HSE predicts that lithium niobate-type iron titanium trioxide (remark: the magnetic order is undecided) has a largest atomic magnetic moment of 3.41 μB, a magnetic polarization J of 0.00 T and a magnetic energy difference ΔE = E_other − EFM (lowest-energy other order) of -51 meV per magnetic atom. When FeTiO3 (ilmenite, R-3) is measured, the ordered moment is 4 μB (for Fe).
r²SCAN predicts that O4VZr in P2/c has a largest atomic magnetic moment of 0.75 μB, a magnetic polarization J of 0.00 T and a magnetic energy difference ΔE = E_other − EFM (lowest-energy other order) of -1 meV per magnetic atom.
r2SCAN+U predicts that AsNiO3 in R-3 has a largest atomic magnetic moment of 1.70 μB, a magnetic polarization J of 0.00 T and a magnetic energy difference ΔE = E_other − EFM (lowest-energy other order) of -6 meV per magnetic atom.
r2SCAN+U gives CrO5Ti2 in P-1 a largest atomic magnetic moment of 2.44 μB, a magnetic polarization J of 0.00 T and a magnetic energy difference ΔE = E_other − EFM (lowest-energy other order) of -12 meV per magnetic atom.